Crystal  System  Functional  Adsorption energy (negative if bound) [eV]
MeNH2 adsorbed on bare monoclinic HfO2(-111)  non-dissociative adsorption, θ = 0.76 nm⁻²  rev-vdW-DF2//r2SCAN+rVV10  -1.44